Simulation summary

bixbyite indium sesquioxide by an optimally tuned hybrid (PBE-based) => tuned short-range exact-exchange mixing parameter 22.0 %, spread of the WF selected for tuning 1.40 Å²
chalcopyrite CuBSe₂ by an optimally tuned hybrid (PBE-based) => tuned short-range exact-exchange mixing parameter 26.1 %, spread of the WF selected for tuning 3.94 Å²